Calculations on La2Al3Ga in Pmm2 (using the La2Al3Si cell parameters) with DFT-r2SCAN yield a resistivity at 300 K of 40 μΩ cm.

With DFT-PBEsol, we obtain for BaAgGa6 in P4/mmm a resistivity at 300 K of 23 μΩ cm.

With DFT-PBEsol, we obtain for WIrCu in P4/nmm (using the RuIrCu cell parameters) a resistivity at 300 K of 12 μΩ cm.

Calculations on TiCoAl2 in P4/mmm with DFT-r2SCAN yield a resistivity at 300 K of 15 μΩ cm.

With DFT-r2SCAN, we obtain for ScRhAgAu in Pmmm a resistivity at 300 K of 9 μΩ cm.

With DFT-r2SCAN, we obtain for WCoP in P-62m a resistivity at 300 K of 75 μΩ cm.

Calculations on MgPtPdSn in F-43m (using the MgPtPdAl cell parameters) with DFT-PBEsol yield a resistivity at 300 K of 9 μΩ cm.

With DFT-r2SCAN, we obtain for VNb3 in Fm-3m (on the lattice of TiNb3) (remark: doubtful) a resistivity at 300 K of 38 μΩ cm.

Measurements on TaB2 (P6/mmm) find a resistivity of 32.5 μΩ cm (300 K). With DFT-r2SCAN, we obtain for AlB2-type TaB2 in P6/mmm (remark: doubtful: two programs disagree under PBEsol) a resistivity at 300 K of 12 μΩ cm.

Calculations on BaAgZn2 in R-3m with DFT-PBEsol yield a resistivity at 300 K of 36 μΩ cm.

With DFT-r2SCAN, we obtain for TiRhSi in P63/mmc a resistivity at 300 K of 27 μΩ cm.

With DFT-r2SCAN, we obtain for Ta4GeSi7 in Pmm2 (on the lattice of W4GeSi7) a resistivity at 300 K of 8 μΩ cm.

Calculations on NbSn2 in I4/mcm with DFT-PBEsol yield a resistivity at 300 K of 32 μΩ cm.

Calculations on W2IrNi in Pmmm (using the W2IrPt cell parameters) with DFT-PBEsol yield a resistivity at 300 K of 22 μΩ cm.

Calculations on TiCuGaAl in Pmmm (using the HfCuGaAl cell parameters) with DFT-r2SCAN yield a resistivity at 300 K of 17 μΩ cm.

With DFT-PBEsol, we obtain for CaCu2Si in R-3m a resistivity at 300 K of 15 μΩ cm.

With DFT-PBEsol, we obtain for MgPtAgIn in F-43m a resistivity at 300 K of 8 μΩ cm.

With DFT-r2SCAN, we obtain for BaScCu2Ge2 in P-3m1 a resistivity at 300 K of 31 μΩ cm.

Calculations on LaMg3 in P63/mmc with DFT-PBEsol yield a resistivity at 300 K of 116 μΩ cm.

With DFT-PBEsol, we obtain for SrPt2GaAl in I-4m2 a resistivity at 300 K of 12 μΩ cm.

Calculations on Ir5LiAl4 in P4/mmm (using the Ir5ZnAl4 cell parameters) with DFT-r2SCAN yield a resistivity at 300 K of 3 μΩ cm.

With DFT-PBEsol, we obtain for LaPtBN in P4/nmm (remark: doubtful) a resistivity at 300 K of 26 μΩ cm.

Calculations on TaPdCu4 in F-43m with DFT-r2SCAN yield a resistivity at 300 K of 41 μΩ cm.

With DFT-PBEsol, we obtain for PtAl4Si in P4/mmm a resistivity at 300 K of 19 μΩ cm.

With DFT-PBEsol, we obtain for WV2C2Si in P63/mmc a resistivity at 300 K of 56 μΩ cm.

With DFT-PBEsol, we obtain for Y3AlN in Pm-3m (under biaxial strain of -0.8% in the (111) plane) a resistivity at 300 K of 23 μΩ cm.

With DFT-PBEsol, we obtain for anti-rutile Ti2N a resistivity at 300 K of 21 μΩ cm.

With DFT-PBEsol, we obtain for NbWSbP in Imm2 a resistivity at 300 K of 25 μΩ cm.

With DFT-PBEsol, we obtain for Ti2NbGa in Fm-3m a resistivity at 300 K of 26 μΩ cm.

Calculations on Sc4Al2CN in P-3m1 with DFT-PBEsol yield a resistivity at 300 K of 53 μΩ cm.

Calculations on MoRu7 in Cmm2 with DFT-PBEsol yield a resistivity at 300 K of 14 μΩ cm.

With DFT-PBEsol, we obtain for V3Zn in Cmmm a resistivity at 300 K of 24 μΩ cm.